r²SCAN predicts that Cs3NbF8 in I-42m has an optical dielectric constant calculated with r2SCAN of 2.38.
r2SCAN+U gives VNaTeO6 in P3, #143 a density of 4.34 g cm⁻³ and an energy above the convex hull of competing phases of 34 meV per atom.
r²SCAN predicts that IrLaLi2H8 in P-3, #147 has a density of 5.21 g cm⁻³, an energy above the convex hull of competing phases of 7 meV per atom and a cohesive energy of 3.32 eV atom⁻¹.
HSE predicts that RbAuS in Cmcm has a calculated bandgap of 2.88 eV.
PET-MAD predicts that the (201) surface of Sc2Ni2In in P4/mbm has a MLIP transition-state energy for N2 dissociation on MLIP-relaxed structures of -0.11 eV, a non-dissociative N2 adsorption energy for structures optimised and evaluated with a machine-learning interatomic potential of -1.03 eV and a MLIP energy of adjacent coadsorbed N2 fragments (MLIP-relaxed structures) of -2.10 eV.
PET-MAD, on a structure that it relaxed and DFT didn't predicts that GaZnPt2(102) in P4/mmm, #123 has an E_ads(C) (MLIP relaxation and energy) of 3.45 eV, an adsorption energy E_ads of CH3 (structure optimized and energy computed with a machine-learning interatomic potential) of 0.59 eV and a carbon adsorption energy minus CH3 adsorption energy, relaxed and evaluated with a machine-learning interatomic potential of 2.86 eV.
r2SCAN predicts that Ge, doped with 10^17.9 cm⁻³ Ga, grown at 900 °C (remark: in holes, at the solubility limit) has a log₁₀(doping limit/cm⁻³) of 20.94.
RPBE harmonic vibrations gives the Pt3Sn/Ru(0001) system at a strain of +2% and a temperature of 200 °C a ν(M–CO) of atop CO of 437 cm^-1 and a C–O stretching wavenumber of CO adsorbed at a top site of 2054 cm^-1.